barium hafnium oxide Ba6HfO8 (Fm-3m) | GW (G₀W₀@HSE06) | computed largest energy gap near the Fermi level: 3.837 eV | computed highest occupied to lowest unoccupied eigenvalue gap: 3.837 eV
MgCd3Se2Te2 (Cmm2), Bi dopant on a Te site, on 1 of 8 sublattice sites | r2SCAN | net spin magnetization integrated over the cell: 1 μ_B | highest spin moment of any atom: 0.281 μ_B